DFT results

compound, system, theory, remark, result
an O vacancy with added N near the interface of amorphous SiO2 on amorphous InGaZnO4, 0.3 Å into the amorphous SiO2 from interface 1, HISS, one site in one model; shallow levels aren't counted; the passivant doesn't stay bonded at the defect; includes a wider rearrangement of the stack; a more oxidized form may be more stable; its depth differs with its charge, thermodynamically stable charge state with EF at the valence band maximum of amorphous InGaZnO4 5 e
interstitial O near the interface of amorphous HfO2 on amorphous InGaZnO4, "6.9 Å into the amorphous InGaZnO4 from interface 2, bonded to 1 In + 1 O + 1 Zn at charge 0, bonded to 1 Ga + 3 Zn at charge -2", HSE06, one site in one model; shallow levels aren't counted; includes a wider rearrangement of the stack; the defect moves or rebonds away from this site; its depth differs with its charge, thermodynamically stable charge state with EF at the valence band maximum of amorphous InGaZnO4 0.00 e; stable charge state with the Fermi level at the conduction band minimum of a-InGaZnO4 -2 e
an O vacancy with added S near the interface of amorphous Al2O3 on amorphous InGaZnO4, 0.6 Å into the amorphous Al2O3 from interface 1, HISS, one site in one model; shallow levels aren't counted; the passivant doesn't stay bonded at the defect; includes a wider rearrangement of the stack; a more oxidized form may be more stable; its depth differs with its charge, thermodynamically stable charge state with EF at the valence band maximum of amorphous InGaZnO4 6 e